At the WC level, the (110) face of ScGaAl<sub>2</sub>P<sub>4</sub> (space group P4/mmm) (t<sub>film</sub> = 7.7 Å) (remark: doubtful) shows an electronic density of states near the Fermi level (within about 0.2 eV) of 0.292 states/eV per atom.